First-principles data

ωB97M-V//ωB97X-D3(BJ) gives the reaction TaO(NH$_2$)(g) + e⁻ → Ta(NH$_2$)⁺(g) + O(g) + 2e⁻ (remark: not checked against measurements; spin-contaminated; a ground state's spin is unsure) a thermochemical threshold E$_{th}$(0 K) of 14.86 eV.
ωB97M-V//ωB97X-D3(BJ) gives the gas-phase dissociative ionization e⁻ + ZnCpEt → ZnCp + C2H5⁺ + 2 e⁻ (remark: not checked against measurements) a thermochemical threshold E$_{th}$(0 K) of 10.82 eV.
PBE0-D3(BJ)//ωB97X-D3(BJ) predicts that the gas-phase dissociative electron attachment e⁻ + C2F3Br → CFBr + CF2⁻ (parent molecule: bromotrifluoroethylene) (remark: not checked against measurements) has a thermochemical threshold E$_{th}$(0 K) of 3.56 eV.
CCSD(T)//ωB97X-D3(BJ) predicts that the gas-phase reaction e + MnS → S⁺ + Mn + 2e (remark: not checked against measurements) has a thermochemical threshold E$_{th}$(0 K) of 13.04 eV.
CCSD(T)//ωB97X-D3(BJ) gives the gas-phase DEA pathway of MoCl(OH) with MoCl⁻ as the ionic fragment and OH as the neutral fragment (remark: not checked against measurements; a ground state's spin is unsure) a thermochemical threshold E$_{th}$(0 K) of 2.86 eV.
B2GP-PLYP-D3(BJ)//ωB97X-D3(BJ) predicts that the gas-phase dissociative ionization e⁻ + Ti(NH2)3(NMe2) → Ti(NH2)3⁺ + NMe2 + 2 e⁻ (remark: not checked against measurements) has a thermochemical threshold E$_{th}$(0 K) of 9.64 eV.
r2SCAN-D4//ωB97X-D3(BJ) gives the gas-phase ion-pair formation e⁻ + AlMe2(OCH2CF3) → AlMe2⁺ + OCH2CF3⁻ + e⁻ (remark: not checked against measurements) a thermochemical threshold E$_{th}$(0 K) of 8.82 eV.
ωB97M-V//ωB97X-D3(BJ) gives the gas-phase DEA pathway of Ir(PF$_3$)$_3$ with Ir(PF$_3$)$_2$⁻ as the ionic fragment and PF$_3$ as the neutral fragment (remark: not checked against measurements) a thermochemical threshold E$_{th}$(0 K) of -0.80 eV.
ωB97M-V//ωB97X-D3(BJ) gives the gas-phase dissociative ionization e⁻ + ZnEt(OH) → ZnEt + OH⁺ + 2 e⁻ (remark: not checked against measurements) a thermochemical threshold E$_{th}$(0 K) of 17.29 eV.
r2SCAN-D4//ωB97X-D3(BJ) gives dissociative electron attachment to gas-phase AuH producing Au⁻ and H (remark: not checked against measurements) a thermochemical threshold E$_{th}$(0 K) of 0.96 eV.
PBE0-D3(BJ)//ωB97X-D3(BJ) gives the gas-phase dissociative electron attachment e⁻ + In(OEt) → In⁻ + OEt (remark: not checked against measurements; an atom's spin-orbit lowering may be too small; a structure keeps a stray imaginary mode) a thermochemical threshold E$_{th}$(0 K) of 2.84 eV.
ωB97M-V//ωB97X-D3(BJ) gives the gas-phase dissociative electron attachment e⁻ + TaCl4(OSiH3) → TaCl4 + SiH3O⁻ (remark: not checked against measurements) a thermochemical threshold E$_{th}$(0 K) of 1.46 eV.